| formula | space group | case | theory | remark | result |
|---|---|---|---|---|---|
| quartz-type GeO$_{2}$ | - | diffusion of O-site C via O vacancies, path: the lowest for long-range travel, charge 0 | DFT (r2SCAN) | a rival form or path lies close; not checked against measurements | activation volume for migration (positive when the barrier increases with pressure) 8.9 Å^3 |
| hexagonal La$_{2}$O$_{3}$ | P-3m1 | Au$_\text{i}$ migration, path: the lowest for long-range travel within one plane, charge +1 | DFT (PBEsol) | a rival form or path lies close; not checked against measurements | activation volume for migration (positive when the barrier increases with pressure) -5.4 Å^3; biaxial strain sensitivity of the activation energy for migration, (001) plane, tension positive 13 meV/%; min. dE_m/dε over orientations (uniaxial stress ∥ [100], tensile ε > 0) -14 meV/%; highest change in migration barrier per unit tensile strain over all orientations, uniaxial stress along [100] 37 meV/% |
| Si2N2O | Cmc21 | Cr migration by the interstitial mechanism, path: the lowest for long-range travel along one line, charge +2 | hybrid DFT (HSE06) | a rival form or path lies close; not checked against measurements | activation volume for migration (positive when the barrier increases with pressure) -0.2 Å^3 |
| β-CSi | - | interstitial vanadium diffusion, path: the lowest for long-range travel, charge +2 | hybrid DFT (HSE06) | a change of spin could lower the barrier; a rival form or path lies close; not checked against measurements | activation volume for migration (positive when the barrier increases with pressure) 2.3 Å^3; rate of change of the diffusion barrier with equibiaxial tensile strain in the (001) plane, lowest value over orientations -115 meV/%; rate of change of the diffusion barrier with equibiaxial tensile strain in the (001) plane, highest value over orientations 16 meV/%; min. dE_m/dε over orientations (uniaxial stress ∥ [110], tensile ε > 0) -144 meV/%; highest change in migration barrier per unit tensile strain over all orientations, uniaxial stress along [110] 108 meV/% |
| C-type O$_{3}$Y$_{2}$ | - | Sb$_\text{i}$ migration, path: the lowest for long-range travel, charge -1 | DFT (PBEsol) | a rival form or path lies close; not checked against measurements | activation volume for migration (positive when the barrier increases with pressure) -1.2 Å^3; rate of change of the diffusion barrier with equibiaxial tensile strain in the (001) plane, lowest value over orientations -127 meV/%; rate of change of the diffusion barrier with equibiaxial tensile strain in the (001) plane, highest value over orientations 191 meV/%; min. dE_m/dε over orientations (uniaxial stress ∥ [110], tensile ε > 0) -135 meV/%; highest change in migration barrier per unit tensile strain over all orientations, uniaxial stress along [110] 161 meV/% |
| C | Fd-3m | diffusion of C-site Bi via C vacancies, path: the lowest for long-range travel, charge -1 | hybrid DFT (HSE06) | depends on the cell's size; the same calculation in r2SCAN missed its lab check | activation volume for migration (positive when the barrier increases with pressure) 5.8 Å^3; rate of change of the diffusion barrier with equibiaxial tensile strain in the (001) plane, lowest value over orientations -520 meV/%; rate of change of the diffusion barrier with equibiaxial tensile strain in the (001) plane, highest value over orientations 138 meV/%; min. dE_m/dε over orientations (uniaxial stress ∥ [110], tensile ε > 0) -257 meV/%; highest change in migration barrier per unit tensile strain over all orientations, uniaxial stress along [110] 385 meV/% |
| B1 NZr | - | diffusion of Zr-site Ag via Zr vacancies, path: the lowest for long-range travel | DFT (PBEsol) | a rival form or path lies close; not checked against measurements | activation volume for migration (positive when the barrier increases with pressure) 6.8 Å^3; rate of change of the diffusion barrier with equibiaxial tensile strain in the (001) plane, lowest value over orientations -202 meV/%; rate of change of the diffusion barrier with equibiaxial tensile strain in the (001) plane, highest value over orientations -172 meV/%; min. dE_m/dε over orientations (uniaxial stress ∥ [100], tensile ε > 0) -89 meV/%; highest change in migration barrier per unit tensile strain over all orientations, uniaxial stress along [100] -64 meV/% |
| gallium antimonide GaSb | - | B$_\text{i}$ migration, path: the lowest for long-range travel, charge +1 | hybrid DFT (HSE06) | a rival form or path lies close; not checked against measurements | activation volume for migration (positive when the barrier increases with pressure) 11.5 Å^3; rate of change of the diffusion barrier with equibiaxial tensile strain in the (001) plane, lowest value over orientations -73 meV/%; rate of change of the diffusion barrier with equibiaxial tensile strain in the (001) plane, highest value over orientations 13 meV/%; min. dE_m/dε over orientations (uniaxial stress ∥ [110], tensile ε > 0) -73 meV/%; highest change in migration barrier per unit tensile strain over all orientations, uniaxial stress along [110] 16 meV/% |